DFT results

According to ωB97M-V/SMD//B3LYP-D4, acid hydrolysis of the Si-O bond of Si(CH<sub>2</sub>OH)(OH)<sub>2</sub>-OSiH<sub>3</sub> by H<sub>3</sub>O⁺ in water (cluster model of a low-k film or silane monolayer) (microsolvated by 3 extra waters, 1 mol/L etchant, associative route) (remark: this method missed its lab check; probably too high, as the hydronium must stay beside the bond) has an E<sub>elec</sub>(RC) rel. to isolated reactants of -49.9 kJ mol⁻¹, an electronic energy of TS1 (Si–O bond formation and 2 H transfers) relative to the separated reactants of 7.9 kJ mol⁻¹, a ΔE<sub>elec</sub> of the intermediate (adduct) vs. separated reactants of 6.3 kJ mol⁻¹, an electronic energy ΔE<sub>el</sub> of the second TS (H transfer with rupture of the Si–O bond) referenced to the infinitely separated reactants of 14.9 kJ mol⁻¹ and an electronic energy of the post-reaction complex with respect to the separated reactants of -28.2 kJ mol⁻¹. At the TASK level, the V_Si(H)_2 defect near the interface of a SiO<sub>2</sub> overlayer on Si-strained Si<sub>0.75</sub>Ge<sub>0.25</sub>(001) (Si<sub>0.75</sub>Ge<sub>0.25</sub> side of interface 1, d = 3.5 Å) (remark: one site in one model; the same calculation in HSE06 missed its lab check) shows a (0/-1) charge transition level above the VBM of Si<sub>0.75</sub>Ge<sub>0.25</sub> of 0.42 eV and a (-1/-2) charge transition level above the VBM of Si<sub>0.75</sub>Ge<sub>0.25</sub> of 0.83 eV. According to r²SCAN with semicore states, an O atom (bonded to 3 In and 1 Zn at 2.04 to 2.19 Å) in amorphous multicomponent oxide with In, Ga and Zn cations in a mole ratio of 4:1:1 (pristine structure from quench run 7) (remark: such values missed their lab check; a learned potential made the glass) has a ¹⁷O C_Q of -2.10 MHz. At the r²SCAN+rVV10 level, a loss peak (mostly the Si-H stretch of SiH bonded to three Si) in the infrared difference spectrum (after less before, reacting groups only, field normal to the surface, 20 cm-1 line width) of the step SiH2Cl2(g) → SiH2Cl* + Cl* (at two bonded surface atoms (bare Si and bare Ge)) on otherwise H-covered Si(110) (1.3 nm² cell) (remark: not checked against measurements; the product may have lower forms) shows an integrated IR intensity of a single line as high as the loss peak, per cell of 27 km/mol. According to r²SCAN-D4//ωB97X-D3(BJ), the gas-phase protolysis Mo((CH3)3CN)2(N(CH3)2)2 + HI → Mo((CH3)3CN)2(N(CH3)2)I + HN(CH3)2 (remark: the same calculation in ωB97M-V missed its lab check on transition metals' reaction enthalpies) has a Δ<sub>r</sub>H(298 K) of -84.6 kJ mol⁻¹. At the RPBE-D3//r²SCAN+rVV10 level, GaMe3 adsorbed on bare β-Si3N4(10-10) (coverage 0.76 per nm², reacted: split into GaCH3 (on N) and 2 × CH3 (on Si), 2 Ga-C bonds opened) (remark: not checked against measurements; other products may be lower) shows a reactive adsorption energy from the gas (negative if exothermic) of -6.70 eV. At the r²SCAN on r²SCAN+rVV10 geometries level, an S atom (in SH; bonded to H, and to Ti of the surface; accepting an H bond from O) of the adsorbed product of the step OH* + H2S → SH* + H2O on TiO<sub>2</sub>(001) (anatase, hydroxylated, terminal OH at 4.7 nm⁻²) (at a coverage of 0.78/nm²) (remark: the real surface's full reconstruction is left out; the product may have lower forms) shows a S Bader charge (ground state) of -0.44 e, a QTAIM charge of S in the presence of the core hole, including the hole's charge of -0.27 e and an increase in the adsorbate's Bader electron population with the core hole (an overestimate of the charge transfer) of 0.40. At the ωB97M-V/SMD//B3LYP-D4 level, the second intermediate in the aqueous cleavage of the Si-O bond of Si(OH)2F-OH by water (3 further explicit waters, in pure water, associative path; at this point: adduct) shows a bond order (Wiberg) of the Si–O linkage to the departing fragment of 0.51, a central Si atomic charge (IAO) of 1.92 e and an IAO charge on the leaving O of -0.84 e. According to RPBE//rev-vdW-DF2, Si<sub>3</sub>H<sub>8</sub>* → SiH<sub>3</sub>SiHSiH<sub>3</sub>* + H* over Si-terminated CoSi<sub>2</sub>(111) in the presence of 3.6 CO per nm² (1.12 nm² surface supercell) (remark: an adsorbed state may be short-lived) has a reverse activation barrier from the separately adsorbed products of 0.99 eV. According to r²SCAN on r²SCAN+rVV10 geometries, HfS<sub>2</sub>, P-3m1 phase, with 4.17% of Hf replaced by Nb (6.2 × 10^20 cm^-3) (bulk layered crystal, periodic array of neutral dopants, at the undoped r2SCAN+rVV10 lattice, site symmetry 2/m, no spin-orbit coupling) (remark: not checked against measurements; another form is close in energy, and other methods may prefer it) has a Nb d-band center (minority spin, in the conduction band) relative to the valence band maximum of 1.52 eV, an E<sub>min</sub> − E<sub>VBM</sub> of the minority-spin Nb d level in the conduction band of 1.28 eV, a top of the minority-spin Nb d-derived conduction-band states, measured from the valence band maximum of 2.22 eV, a filling fraction of the minority-spin Nb d level resonant with the conduction band of 0.0 % and a percentage of the minority-spin Nb d level in the conduction band residing on the Nb atom of 40 %. According to RPBE, isolated Au_ad on W(110) (biaxial tension, ε = 1.5%) (remark: not checked against measurements) has a hopping barrier along the easiest diffusion direction of 0.189 eV. According to PBEsol on HSE06 geometries, a pair made of a Ga-for-Sn substitution and an Al-for-Sn substitution in rutile SnO<sub>2</sub> (charge -1, spin 1/2, about Cs symmetry, nucleus: Ga with 6 O at 1.95 to 2.23 Å, part of the defect, 2.23 Å from the atom with the most spin) has a C<sub>Q</sub>(⁶⁹Ga) of 11.5 MHz and a Voronoi spin population of the atom of -0.006 electrons. According to harmonic transition-state theory on r²SCAN+rVV10//rev-vdW-DF2, the reaction cyclo[CH(Si)CHCHCHCH]* → (Cp)* + Si* on Si-terminated HfSi(210) (axes b < c < a) (remark: the same calculation in rev-vdW-DF2 missed its lab check on barriers; the barrier may be too low, as DFT didn't follow the whole path) has a log10 of the forward rate constant in s⁻¹ at 200 °C of 10.3, a log10 of the forward rate constant in s⁻¹ at 300 °C of 10.8, a log10 of the forward rate constant in s⁻¹ at 400 °C of 11.2 and a log10 of the reverse reaction rate per site in s⁻¹ at unit coverages and 300 °C of 3.1. At the harmonic transition-state theory on r²SCAN+rVV10//rev-vdW-DF2 level, the reaction SiBrCH3* → CH3* + SiBr* on Si/Ti-terminated C54-TiSi2(131) (axes a < b < c) (remark: the same calculation in rev-vdW-DF2 missed its lab check on barriers; the saddle has no imaginary mode on a rigid slab; the barrier may be too low, as DFT didn't follow the whole path) shows a log10 of the forward rate constant in s⁻¹ at 200 °C of -0.4, a log10 of the forward rate constant in s⁻¹ at 300 °C of 1.9, a log10 of the forward rate constant in s⁻¹ at 400 °C of 3.5 and a log10 of the reverse reaction rate per site in s⁻¹ at unit coverages and 300 °C of 7.4. According to HSE06 hybrid DFT, a Si atom (bonded to 3 N at 1.64 to 1.69 Å; 2.1 Å from the defect's centre; 1.8 Å into the amorphous Si3N4 from the interface at the metal face (0001) of Al0.25Ga0.75N) at an N vacancy (charge +3; 1.2 Å into the amorphous Si3N4 from the interface at the metal face (0001) of Al0.25Ga0.75N) in a stack of Si3N4 on the polar faces of Al0.25Ga0.75N (remark: one small model of the interface) has a ground-state IAO charge of Si of 1.49 e. According to r²SCAN-D4//rev-vdW-DF2, solid La(C12H19N2)3 (C12H19N2 has SMILES CC(C)N=C(C#CC1CC1)[N-]C(C)C) (ordered P-1 representation of a disordered molecular crystal, 2-formula-unit primitive cell, hypothetically packed as in the analogous Ho compound) (remark: the same calculation in rev-vdW-DF2 missed its lab check on differences between like compounds) has a ΔE<sub>sub</sub> (static, no vibrations) of 174.6 kJ mol⁻¹, an enthalpy of sublimation at 298 K, estimated as the static sublimation energy minus 2RT of 169.6 kJ mol⁻¹ and a DFT-D4 dispersion term in the electronic sublimation energy of 124.0 kJ mol⁻¹.